Computed values

GGA-PBEsol run on monoclinic ZrO2 [P21/c], La substituting for Zr, 1 in 8 finished: total spin magnetic moment of the cell = 0.998 μ_B, largest single-site spin moment (m_max) = 0.134 μ_B